Computed values

Formula & Case & Method & Adhesion energy between the two layers [J m⁻²] \\
\hline
WS2 & sheet, two layers, turned 180°, S over W & PBE+D3(BJ) & 0.530 \\
GaS & nanosheet, two layers, parallel, S over S & PET-MAD-S 1.6+D3(BJ) (machine-learned potential) & 0.173 \\
MoTe2 & nanosheet, two layers, turned 180°, Te over Mo & rev-vdW-DF2 & 0.359 \\